{"formula": "Si at the Σ9 (221)[1-10] symmetric tilt grain boundary in fcc Rh", "case": "one solute atom per 0.87 nm²", "xc": "RPBE", "remark": "the same calculation in r2SCAN missed its lab check", "segregation energy at the most stable site, relative to a substitutional site in bulk Rh (negative = favorable segregation) [eV]": -0.54}